First-principles data

Q: What does rev-vdW-DF2 give for Cu(iPr-amd) adsorbed on Al-terminated θ-CuAl2(001) precovered with 15.9 Al per nm² (1.83 nm² cell, iPr-amd: N,N'-diisopropylacetamidinate)?
A: The d_min(Cu–Al), adsorbate Cu to surface Al is 2.43 Å, the d_min(N–Al), adsorbate N to surface Al is 1.91 Å, the max. C-C bond length (adsorbate) is 1.53 Å, the r(Cu–N) within the adsorbate is 1.97 Å and the maximum C-N bond length within the adsorbate is 1.49 Å.